{"formula": "OH-terminated m-HfO2(-111) (terminal OH: 2.3 nm⁻², bridging OH: 2.3 nm⁻²)", "case": "Cl atom (bonded to Si; accepting an H bond from O) of intact adsorbed Si(nPr)Cl3, surface coverage 0.76 nm⁻²", "xc": "r2SCAN ΔSCF on r2SCAN+rVV10 geometries", "remark": "not checked against measurements; at best metastable, as a reacted form is lower", "core-level Cl 2p3/2 binding-energy shift (relative to Cl bonded to Si in gaseous Si(nPr)Cl3) [eV]": -2.11, "initial-state part of the Cl 2p3/2 shift (relative to Cl bonded to Si in gaseous Si(nPr)Cl3) [eV]": -0.89, "final-state (screening) part of the Cl 2p3/2 shift (relative to Cl bonded to Si in gaseous Si(nPr)Cl3) [eV]": -1.22}
{"formula": "reaction Ru(chd)(CO)3* → Ru(CO)3* + chd* on Ru(0001) precovered with 1.3 chd per nm²", "case": "1.59 nm² cell, chd: 1,3-cyclohexadiene", "xc": "RPBE//rev-vdW-DF2", "remark": "the search may have missed a lower arrangement of the layer; the clean surface's value is doubtful", "energy of the transition state less that on the clean surface, both relative to the gas [eV]": -0.04}